Calculated properties

When rock-salt MgO with 4 Be for Mg in 16 formula units (one quasi-random cell, (001) film at +2% biaxial strain, space group P1, pseudocubic axes a ≤ b, single domain at 0 K and fixed strain) is calculated with r2SCAN+rVV10 with PBEsol's Born charges and ε∞ (remark: this method missed its lab check; r2SCAN+rVV10 misses the rise in permittivity seen in real (Be,Mg)O films), the mean static dielectric constant ε0 is 10.2, the out-of-plane ε(0) is 8.72, the total (electronic + ionic) dielectric constant along a is 10.6, the b-axis static dielectric constant is 11.1 and the static dielectric tensor component εcc is 8.75.
When monoclinic HfO2, space group P21/c, doped with erbium (6.25% of cation sites) and containing 1.56% compensating oxygen vacancies (epitaxially strained to the (001) plane of the polar phase at +2% biaxial strain, in its own lowest-energy orientation, single Hf30Er2O63 SQS) is calculated with r²SCAN (remark: not checked against measurements), the one third of the trace of the static dielectric tensor at fixed strain is 17.4, the static permittivity normal to the film at fixed strain, with its long axis in the film's plane and its twofold axis in the film's plane is 19.5, the mean electronic dielectric constant is 4.47, the lowest principal static κ at fixed strain is 15.0, the intermediate principal static dielectric constant at constant strain is 17.6 and the largest principal static dielectric constant at fixed strain is 19.5.
We ran PBEsol on monoclinic Hf0.5Zr0.5O2, space group P21/c, doped with magnesium (3.12% of cation sites) and containing 1.56% compensating oxygen vacancies (epitaxially strained to the (111) plane of the polar phase at 0% biaxial strain, in its own lowest-energy orientation, single Zr16Hf15MgO63 SQS) (remark: not checked against measurements; the monoclinic phase is strongly distorted) and found that its one third of the trace of the static dielectric tensor at fixed strain is 26.2, its εzz(0) at fixed strain, z along the film normal, long axis ≈55° and twofold axis ≈55° from z, z within its acute angle is 22.3, its mean electronic dielectric constant is 5.05, its lowest principal static κ at fixed strain is 17.2, its intermediate principal static dielectric constant at constant strain is 23.9 and its largest principal static dielectric constant at fixed strain is 37.5.
When O-deficient orthorhombic Pca2_1 HfO2 with uncompensated vacancies on 1.56% of the O sites ((001) film under -2% biaxial epitaxial strain, Hf32O63 cell) is calculated with LDA (remark: not checked against measurements), the one third of the trace of the static dielectric tensor at fixed strain is 20.0, the static relative permittivity εr along the film normal at constant strain is 20.4, the mean electronic dielectric constant is 5.37, the static dielectric constant along the long a axis at fixed strain is 17.9, the static dielectric constant along b at fixed strain is 21.6 and the clamped static relative permittivity along the polar axis c is 20.4.
When the polar Pca2₁ phase of HfO2 with 12.5 cat.% Ga and 12.5 cat.% Ta (fully relaxed Hf24Ga4Ta4O64 supercell, one special quasi-random structure) is calculated with PBEsol, the one third of the trace of the static dielectric tensor at fixed strain is 25.0, the static dielectric constant along the long a axis at fixed strain is 20.5, the static dielectric constant along b at fixed strain is 28.1 and the clamped static relative permittivity along the polar axis c is 26.4.
We ran LDA on La–Si co-doped polar o-phase Hf0.5Zr0.5O2 (Pca2_1) with La on 6.25% and Si on 3.12% of cation sites, compensated by vacancies on 1.56% of O sites (fully relaxed Zr15Hf14La2SiO63 supercell, one special quasi-random structure) and found that its one third of the trace of the static dielectric tensor at fixed strain is 24.4, its static dielectric constant along the long a axis at fixed strain is 20.9, its static dielectric constant along b at fixed strain is 26.2 and its clamped static relative permittivity along the polar axis c is 26.2.
We ran LDA on monoclinic Hf0.5Zr0.5O2, space group P21/c, doped with strontium (6.25% of cation sites) and containing 3.12% compensating oxygen vacancies (epitaxially strained to the (111) plane of the polar phase at +2% biaxial strain, in its own lowest-energy orientation, single Hf15Zr15Sr2O62 SQS) (remark: not checked against measurements) and found that its one third of the trace of the static dielectric tensor at fixed strain is 19.4, its out-of-plane static dielectric constant (constant strain, long axis ~55° and twofold axis ~55° from the film normal, normal inside the obtuse angle) is 20.2, its mean electronic dielectric constant is 5.17, its lowest principal static κ at fixed strain is 16.7, its intermediate principal static dielectric constant at constant strain is 20.4 and its largest principal static dielectric constant at fixed strain is 21.1.
When carbon-doped tetragonal-phase HfO2 (P42/nmc), doping level 6.25% of cation sites (fully relaxed Hf30C2O64 supercell, one special quasi-random structure) is calculated with HSE06 (remark: the same calculation in r2SCAN+rVV10 missed its lab check; the tetragonal cell is distorted, and is tetragonal only on average; the cell is held, and may deform if free), the one third of the trace of the static dielectric tensor at fixed strain is 29.3, the lowest principal static κ at fixed strain is 21.4, the intermediate principal static dielectric constant at constant strain is 31.6 and the largest principal static dielectric constant at fixed strain is 34.9.
We ran r²SCAN on indium-doped HfO2 in the polar Pca2_1 phase, In on 18.8% of cation sites with compensating V_O on 4.69% of O sites (fully relaxed Hf26In6O61 supercell, one special quasi-random structure) (remark: the polar phase is strongly distorted) and found that its one third of the trace of the static dielectric tensor at fixed strain is 23.2, its static dielectric constant along the long a axis at fixed strain is 20.4, its static dielectric constant along b at fixed strain is 23.3 and its clamped static relative permittivity along the polar axis c is 25.8.
When aluminum-doped monoclinic HfO2, S.G. P21/c, 6.25% cation-site doping, O-site vacancies 1.56% compensating and 3.12% uncompensated (fully relaxed Hf30Al2O61 supercell, one special quasi-random structure) is calculated with r²SCAN (remark: not checked against measurements), the one third of the trace of the static dielectric tensor at fixed strain is 17.3, the mean electronic dielectric constant is 4.75, the lowest principal static κ at fixed strain is 14.5, the intermediate principal static dielectric constant at constant strain is 17.7 and the largest principal static dielectric constant at fixed strain is 19.6.
We ran LDA on a cell of 16 MgO formula units in the NaCl structure with 1 Be substituting for Mg ((111) film at -2% biaxial strain, space group Cm, pseudocubic axes a ≤ b ≤ c, single domain at 0 K and fixed strain) (remark: the same calculation in r2SCAN+rVV10 missed its lab check; r2SCAN+rVV10 misses the rise in permittivity seen in real (Be,Mg)O films) and found that its mean static dielectric constant ε0 is 9.54, its out-of-plane ε(0) is 10.3, its total (electronic + ionic) dielectric constant along a is 9.48, its b-axis static dielectric constant is 9.48 and its static dielectric tensor component εcc is 9.65.
When the Ruddlesden-Popper phase Sr5Ti4O13 ((001) film clamped to the lattice of SrRuO3, space group C2/c, the ideal Ruddlesden-Popper cell's axes a ≤ b, single domain at 0 K and fixed strain) is calculated with LDA (remark: the same calculation in r2SCAN+rVV10 missed its lab check; functionals disagree on whether it's polar), the mean static dielectric constant ε0 is 363, the out-of-plane ε(0) is 42.5, the total (electronic + ionic) dielectric constant along a is 520, the b-axis static dielectric constant is 520 and the static dielectric tensor component εcc is 42.5.
We ran r²SCAN on Ce-doped polar orthorhombic (Pca2_1) HfO2 with Ce on 12.5% of cation sites, the dopants filling adjacent cation planes normal to the polar phase's c axis in turn (Hf28Ce4O64 cell at its equilibrium lattice parameters) and found that its one third of the trace of the static dielectric tensor at fixed strain is 24.5, its static dielectric constant along the long a axis at fixed strain is 21.6, its static dielectric constant along b at fixed strain is 25.9 and its clamped static relative permittivity along the polar axis c is 26.0.
When orthorhombic Pca2₁ ZrO2 ((001) growth plane, -3% biaxial strain) is calculated with PBEsol (remark: not checked against measurements), the one third of the trace of the static dielectric tensor at fixed strain is 24.0, the static relative permittivity εr along the film normal at constant strain is 26.3, the mean electronic dielectric constant is 5.54, the static dielectric constant along the long a axis at fixed strain is 20.6, the static dielectric constant along b at fixed strain is 25.0 and the clamped static relative permittivity along the polar axis c is 26.3.
We ran r²SCAN on calcium-doped Hf0.5Zr0.5O2 in the polar Pca2_1 phase, Ca on 3.12% of cation sites with compensating V_O on 1.56% of O sites (film orientation (001), 0% biaxial strain, Zr16Hf15CaO63 simulation cell, one quasi-random structure) (remark: not checked against measurements) and found that its one third of the trace of the static dielectric tensor at fixed strain is 23.7, its static relative permittivity εr along the film normal at constant strain is 25.4, its mean electronic dielectric constant is 4.81, its static dielectric constant along the long a axis at fixed strain is 20.5, its static dielectric constant along b at fixed strain is 25.2 and its clamped static relative permittivity along the polar axis c is 25.4.
When monoclinic HfO2, space group P21/c, doped with aluminum (6.25% of cation sites) and containing 1.56% compensating oxygen vacancies (epitaxially strained to the (111) plane of the polar phase at -1% biaxial strain, in its own lowest-energy orientation, single Hf30Al2O63 SQS) is calculated with PBEsol (remark: not checked against measurements; the monoclinic phase is strongly distorted), the one third of the trace of the static dielectric tensor at fixed strain is 23.3, the εzz(0) at fixed strain, z along the film normal, long axis ≈55° and twofold axis ≈55° from z, z within its acute angle is 21.6, the mean electronic dielectric constant is 4.86, the lowest principal static κ at fixed strain is 16.1, the intermediate principal static dielectric constant at constant strain is 23.2 and the largest principal static dielectric constant at fixed strain is 30.7.
We ran LDA on tetragonal (P42/nmc) ZrO2 with Ni on 6.25% of the cation sites and compensating vacancies on 3.12% of the O sites (stress-free, one quasi-random Zr30Ni2O62 cell) (remark: the same calculation in r2SCAN+rVV10 missed its lab check) and found that its one third of the trace of the static dielectric tensor at fixed strain is 36.3, its lowest principal static κ at fixed strain is 22.0, its intermediate principal static dielectric constant at constant strain is 39.4 and its largest principal static dielectric constant at fixed strain is 47.7.
We ran PBEsol on P42/nmc tetragonal Hf0.5Zr0.5O2, Al on 6.25% of cation sites, compensating O vacancies on 1.56% of O sites (epitaxially strained to the (111) plane of the polar phase at -3% biaxial strain, in its own lowest-energy orientation, single Hf15Zr15Al2O63 SQS) (remark: the same calculation in r2SCAN+rVV10 missed its lab check; the tetragonal cell is distorted, and is tetragonal only on average; functionals disagree widely) and found that its one third of the trace of the static dielectric tensor at fixed strain is 25.7, its static ε^S33 in the film frame, fourfold axis at ~55° to the film normal is 22.7, its lowest principal static κ at fixed strain is 17.7, its intermediate principal static dielectric constant at constant strain is 27.4 and its largest principal static dielectric constant at fixed strain is 32.1.
When calcium-doped monoclinic ZrO2, S.G. P21/c, 3.12% cation-site doping, O-site vacancies 1.56% compensating and 3.12% uncompensated (fully relaxed Zr31CaO61 supercell, one special quasi-random structure) is calculated with HSE06 (remark: not checked against measurements; only r2SCAN+rVV10 found the lowest electronic state), the one third of the trace of the static dielectric tensor at fixed strain is 20.5, the mean electronic dielectric constant is 5.19, the lowest principal static κ at fixed strain is 16.5, the intermediate principal static dielectric constant at constant strain is 20.9 and the largest principal static dielectric constant at fixed strain is 23.9.
When La-doped polar orthorhombic (Pca2_1) HfO2 with La on 6.25% of cation sites, compensating vacancies on 1.56% and uncompensated vacancies on 1.56% of the O sites (fully relaxed Hf30La2O62 supercell, one special quasi-random structure) is calculated with r2SCAN+rVV10 (remark: not checked against measurements), the one third of the trace of the static dielectric tensor at fixed strain is 22.4, the mean electronic dielectric constant is 5.13, the static dielectric constant along the long a axis at fixed strain is 19.9, the static dielectric constant along b at fixed strain is 23.6 and the clamped static relative permittivity along the polar axis c is 23.6.
When the perovskite compound CaHfO3 (film with -3% equibiaxial strain in the (001) plane, P21/m symmetry, axes apc ≤ bpc, monodomain, cell fully clamped, 0 K) is calculated with PBEsol (remark: not checked against measurements), the mean static dielectric constant ε0 is 29.0, the out-of-plane ε(0) is 34.9, the total (electronic + ionic) dielectric constant along a is 18.6, the b-axis static dielectric constant is 33.5 and the static dielectric tensor component εcc is 34.9.
When monoclinic Hf0.5Zr0.5O2, space group P21/c, doped with scandium (12.5% of cation sites) and containing 3.12% compensating oxygen vacancies (fully relaxed Hf14Zr14Sc4O62 supercell, one special quasi-random structure) is calculated with LDA, the one third of the trace of the static dielectric tensor at fixed strain is 17.8, the lowest principal static κ at fixed strain is 15.2, the intermediate principal static dielectric constant at constant strain is 18.6 and the largest principal static dielectric constant at fixed strain is 19.5.
When P42/nmc tetragonal Hf0.5Zr0.5O2, Ba on 6.25% of cation sites, compensating O vacancies on 3.12% of O sites (epitaxially strained to the (111) plane of the polar phase at -2% biaxial strain, in its own lowest-energy orientation, single Hf15Zr15Ba2O62 SQS) is calculated with r2SCAN+rVV10 (remark: this method missed its lab check; the tetragonal cell is distorted, and is tetragonal only on average), the one third of the trace of the static dielectric tensor at fixed strain is 25.5, the static ε^S33 in the film frame, fourfold axis at ~55° to the film normal is 26.1, the lowest principal static κ at fixed strain is 23.9, the intermediate principal static dielectric constant at constant strain is 25.6 and the largest principal static dielectric constant at fixed strain is 27.0.
When tetragonal ZrO2:Al,V (P42/nmc, 6.25% Al and 6.25% V relative to all cations) (fully relaxed Zr28Al2V2O64 supercell, one special quasi-random structure) is calculated with LDA (remark: the same calculation in r2SCAN+rVV10 missed its lab check; the tetragonal cell is distorted, and is tetragonal only on average), the one third of the trace of the static dielectric tensor at fixed strain is 30.5, the lowest principal static κ at fixed strain is 20.2, the intermediate principal static dielectric constant at constant strain is 34.1 and the largest principal static dielectric constant at fixed strain is 37.1.